Compound & Symmetry & System & lab value & Method & Remark & Result \\
\hline
TaBiSr$_2$O$_6$ & Amm2, no. 38 & - & - & WC & - & formation energy -2.53 eV per atom \\
HfZrSrBaO$_6$ & F$\bar{4}$3m, no. 216 & - & - & PBEsol & - & volume 14.2 Å³ per atom \\
PZT 50/50 & P4mm, no. 99 & - & - & PBE & without LO-TO splitting & highest zone-center phonon 794 cm⁻¹ \\
Nb2O5 & Cmmm & +1.2% uniaxial strain along [100] & unstrained Nb2O5 (phase not stated): band gap 3.4 eV (approximate) & HSE06@PBE & - & calculated band gap 3.36 eV \\